* interstitial Sr atom in fluorinated silicate glass (SiOF) containing 7% F, total cell charge 0, mean over cells of the lowest-energy site: DFT-r2SCAN (remark: this method missed its lab check; the glass is a bond-switching model) NN distance around Sr 2.23 Å